| Formula | Space group | Case | Functional | Computed energy band gap [eV] |
|---|---|---|---|---|
| Mg3Se2SnTe2 | R3m, rhombohedral | +1.2% biaxial strain in the (11-20) plane | AM05 | 0.40 |